r²SCAN run on rhombohedral perovskite KNbO3 finished: crystal density = 4.59 g/cm³, ΔE vs. competing phases = -65 meV per atom, cohesive energy of the solid = 5.94 eV/atom [experimental value: KNbO3 (perovskite type): density 4.62 g/cm³ (X-ray cell volume)]
r²SCAN run on rock-salt ZrN, treated as non-magnetic finished: crystal density = 7.25 g/cm³, cohesive energy of the solid = 7.17 eV/atom, DOS at E_F = 0.326 per eV per atom [experimental value: ZrN (B1, Fm-3m): density 7.3 g/cm³ (X-ray); ZrN (NaCl type, Fm-3m): cohesive energy 7.25 eV per atom]
r²SCAN run on Al1 Ge1 Te3 [P-31m] finished: crystal density = 5.11 g/cm³, ΔE vs. competing phases = 5 meV per atom, cohesive energy of the solid = 3.16 eV/atom
r²SCAN+rVV10 run on S4 Se4 Si1 V4 [I-4m2] finished: crystal density = 4.58 g/cm³, ΔE vs. competing phases = 80 meV per atom, cohesive energy of the solid = 4.61 eV/atom, DOS at E_F = 0.16 per eV per atom